Calculated properties

## Mg$_{10}$GeBi (C2, No. 5)
SevenNet-0 (machine-learned potential) results
remark: without LO-TO splitting
top optical phonon: 223 cm⁻¹

## rock-salt VC (Fm-3m), at 20 GPa
DFT-LDA results
remark: without LO-TO splitting
top optical phonon: 635 cm⁻¹